DFT results

According to LAK, Ti₃W₃Al₂C₄ [P3m1] (-1.6% uniaxial strain along [0001]) has a DOS within ~0.4 eV of E_F of 0.357 states/eV per atom.
According to GGA-PBEsol, PdAgCuO₄ [Imma] (-0.5% biaxial strain in the (001) plane) has a DOS within ~0.4 eV of E_F of 0.468 states/eV per atom, an E_strain of 0.290 meV per atom and a half-trace of the in-plane stress tensor (compression negative) of -0.646 GPa.
According to GGA-PBEsol, Au2Co2TeO6 [C2/m] (+3% biaxial strain in the (010) plane) has a DOS within ~0.4 eV of E_F of 0.573 states/eV per atom, a near-E_F spin polarization of -55.50 %, a max. atomic spin moment m_s of 2.509 μ_B, an E_strain of 15.81 meV per atom and a half-trace of the in-plane stress tensor (compression negative) of 6.133 GPa.
At the r²SCAN level, VMo₂NbS₈ [P2/m] shows a DOS within ~0.4 eV of E_F of 0.650 states/eV per atom.
At the GGA-PBEsol level, Fe₅CoNi₆ [Cmmm] shows a DOS within ~0.4 eV of E_F of 0.816 states/eV per atom, a near-E_F spin polarization of -40.34 % and a max. atomic spin moment m_s of 2.650 μ_B.
According to r²SCAN, HfNbCrN₃ [C2/m] (remark: not the ground state) has a DOS within ~0.4 eV of E_F of 0.374 states/eV per atom, a near-E_F spin polarization of 19.08 %, a max. atomic spin moment m_s of 2.829 μ_B and a ΔE vs. Imm2 order of -10.86 meV per atom.
According to r²SCAN, TaNbPt14 [P-1] has a DOS within ~0.4 eV of E_F of 0.752 states/eV per atom.
According to LDA (VWN), CrHgO₂ [R-3m] (spins parallel) has a DOS within ~0.4 eV of E_F of 0.512 states/eV per atom, a near-E_F spin polarization of 85.87 % and a max. atomic spin moment m_s of 2.123 μ_B.
At the optB88-vdW level, K2VBr6 [Fm-3m] (no spin) shows a DOS within ~0.4 eV of E_F of 0.815 states/eV per atom.
At the GGA-PBEsol level, ordered Al₀.₈₇₅In₀.₁₂₅P [P-3m1] shows a DOS within ~0.4 eV of E_F of 0.212 states/eV per atom.
According to r²SCAN, Fe₅Co₆Pb [Immm] (on the lattice of Fe5Co6Ga) has a DOS within ~0.4 eV of E_F of 0.449 states/eV per atom, a near-E_F spin polarization of -39.78 % and a max. atomic spin moment m_s of 3.092 μ_B.
According to r²SCAN, Ni3Ti-type TiPt₃ (+1.12% shear strain between [0001] and [11-20]) has a DOS within ~0.4 eV of E_F of 0.500 states/eV per atom, an E_strain of 0.562 meV per atom and a τ_shear of 1.052 GPa.